Compound	System	Functional	Remark	Initial-state Zn 1s binding energy relative to the average for zinc in the defect-free film [eV]	Initial-state Zn 1s core-level binding energy shift relative to the same atom in the defect-free structure [eV]
a-Ga-Zn-O (cation ratio Ga:Zn = 1:2)	Zn atom (bonded to 4 O; 3.80 Å from the defect) at an O vacancy holding one H (charge -1; as H on metal; the missing O was bonded to 4 Zn; nearest metals Zn at 1.7 Å, Zn at 2.0 Å, Zn at 2.3 Å, Zn at 2.7 Å and Zn at 3.3 Å)	DFT-r2SCAN	not checked against measurements; a learned potential made the glass; it may ionize in a larger cell; metals trap two of the electrons, and in HSE06 such forms are almost never as stable as charge +1; includes a lasting rearrangement of the glass; without the cell's charged background, about 0.2 eV higher per unit of positive charge; with the core hole its sign may differ	0.19	-0.03
a-In-Zn-O (cation ratio In:Zn = 1:2)	Zn atom (bonded to 4 O; 2.37 Å from the defect) at interstitial H (charge +1; as a hydroxyl; nearest metals Zn at 2.4 Å, Zn at 2.4 Å, Zn at 2.5 Å, Zn at 2.6 Å and In at 2.6 Å)	DFT-r2SCAN	not checked against measurements; a learned potential made the glass; without the cell's charged background, about 0.2 eV higher per unit of positive charge; with the core hole its sign may differ	0.08	0.13
a-In-Zn-O (cation ratio In:Zn = 5:1)	Zn atom (bonded to 4 O; 3.71 Å from the defect) at an O vacancy with one H 3.4 Å away (charge -1; as H on metal; the missing O was bonded to 3 In and 1 Zn; the metals nearest to the vacant site are In at 1.7 Å, In at 2.0 Å, In at 2.4 Å, In at 2.5 Å and Zn at 3.7 Å)	DFT-r2SCAN	not checked against measurements; a learned potential made the glass; the structure isn't a minimum in HSE06; it may ionize in a larger cell; metals trap two of the electrons, and in HSE06 such forms are almost never as stable as charge +1; without the cell's charged background, about 0.2 eV higher per unit of positive charge; with the core hole its sign may differ	-0.24	0.19
amorphous In-Ga-Zn oxide (In:Ga:Zn = 1:3:6)	Zn atom (bonded to 4 O; 3.50 Å from the defect) at an O vacancy (charge +2; the missing O was bonded to 4 Zn; nearest metals Zn at 2.1 Å, Zn at 2.6 Å, Zn at 2.8 Å, Zn at 2.9 Å and Ga at 3.5 Å)	DFT-r2SCAN	not checked against measurements; a learned potential made the glass; without the cell's charged background, about 0.2 eV higher per unit of positive charge; with the core hole its sign may differ	0.10	0.53
a-Ga-Zn-O (cation ratio Ga:Zn = 1:1)	Zn atom (with a share of the trapped electrons; neighbours O at 1.93, 2.01 and 2.05 Å; nearest metal Ga at 2.50 Å; 2.74 Å from the defect) at interstitial H (charge -1; as a hydroxyl; nearest metals Zn at 2.4 Å, Zn at 2.4 Å, Zn at 2.6 Å, Zn at 2.7 Å and Zn at 3.2 Å)	DFT-r2SCAN	not checked against measurements; a learned potential made the glass; metals trap two of the electrons; includes a lasting rearrangement of the glass; without the cell's charged background, about 0.2 eV higher per unit of positive charge; with the core hole its sign may differ	0.12	0.68
amorphous multicomponent oxide with In, Ga and Zn cations in a mole ratio of 4:1:1	Zn atom (bonded to 4 O; 3.07 Å from the defect) at interstitial H (charge +1; as a hydroxyl; nearest metals Ga at 2.7 Å, Ga at 2.7 Å, In at 2.8 Å, In at 2.8 Å and In at 3.0 Å)	DFT-r2SCAN	not checked against measurements; a learned potential made the glass; without the cell's charged background, about 0.2 eV higher per unit of positive charge; with the core hole its sign may differ	-0.16	0.04
amorphous multicomponent oxide with In, Ga and Zn cations in a mole ratio of 2:1:3	Zn atom (bonded to 5 O; to 4 O without the defect; 2.30 Å from the defect) at interstitial H (charge -1; as a hydroxyl; nearest metals Zn at 2.3 Å, Zn at 2.4 Å, Ga at 2.7 Å, Zn at 2.9 Å and Ga at 3.0 Å)	DFT-r2SCAN	not checked against measurements; a learned potential made the glass; it may ionize in a larger cell; metals trap two of the electrons, and in HSE06 such forms are almost never as stable as charge +1; without the cell's charged background, about 0.2 eV higher per unit of positive charge; with the core hole its sign may differ	-0.35	-0.82
amorphous In-Zn oxide (In:Zn = 1:5)	Zn atom (bonded to 4 O; 3.76 Å from the defect) at an O vacancy (charge 0; the missing O was bonded to 1 In and 3 Zn; nearest metals In at 2.1 Å, Zn at 2.2 Å, Zn at 2.5 Å, Zn at 2.7 Å and Zn at 3.1 Å)	DFT-r2SCAN	not checked against measurements; a learned potential made the glass; it may ionize in a larger cell; with the core hole its sign may differ	0.37	0.23
amorphous In-Ga-Zn oxide (In:Ga:Zn = 1:2:1)	Zn atom (bonded to 5 O; 3.23 Å from the defect) at an O vacancy (charge 0; the missing O was bonded to 1 In, 1 Ga and 1 Zn; nearest metals Ga at 1.6 Å, Zn at 1.8 Å, In at 2.5 Å, Zn at 3.2 Å and Ga at 3.3 Å)	DFT-r2SCAN	not checked against measurements; a learned potential made the glass; with the core hole its sign may differ	0.45	0.09
a-In-Zn-O (cation ratio In:Zn = 2:1)	Zn atom (bonded to 4 O; 3.09 Å from the defect) at an O vacancy holding one H (charge +1; as H on metal; the missing O was bonded to 3 In; nearest metals In at 2.1 Å, In at 2.2 Å, In at 2.5 Å, Zn at 3.1 Å and Zn at 3.1 Å)	DFT-r2SCAN	not checked against measurements; a learned potential made the glass; without the cell's charged background, about 0.2 eV higher per unit of positive charge; with the core hole its sign may differ	0.12	0.02
amorphous multicomponent oxide with In, Ga and Zn cations in a mole ratio of 1:1:2	Zn atom (bonded to 3 O and 1 H; to 4 O without the defect; 1.92 Å from the defect) at an O vacancy holding one H (charge +1; as H on metal; the missing O was bonded to 2 Ga and 1 Zn; nearest metals Ga at 1.8 Å, Zn at 2.2 Å, Ga at 2.9 Å, Zn at 3.1 Å and Zn at 3.2 Å)	DFT-r2SCAN	not checked against measurements; a learned potential made the glass; includes a lasting rearrangement of the glass; without the cell's charged background, about 0.2 eV higher per unit of positive charge; with the core hole its sign may differ	0.51	0.95
amorphous In-Ga-Zn oxide (In:Ga:Zn = 2:3:1)	Zn atom (bonded to 4 O and 1 H; to 5 O without the defect; 1.77 Å from the defect) at interstitial H (charge -1; as H on metal; nearest metals Zn at 1.6 Å, Zn at 1.8 Å, In at 2.6 Å, Ga at 3.1 Å and Ga at 3.4 Å)	DFT-r2SCAN	not checked against measurements; a learned potential made the glass; usually not the lowest form at this charge; includes a lasting rearrangement of the glass; without the cell's charged background, about 0.2 eV higher per unit of positive charge; with the core hole its sign may differ	0.52	0.52